oxygen vacancy with incorporated hydrogen near the interface of amorphous SiO2 on amorphous InGaZnO4, model 2, within non-crystalline InGaZnO4, 0.5 Å from interface no. 1 by DFT (r2SCAN) (remark: one site in one model; shallow levels aren't counted; the passivant doesn't stay bonded at the defect; includes a wider rearrangement of the stack) → stable charge q between the valence and conduction band edges of a-InGaZnO4 3 e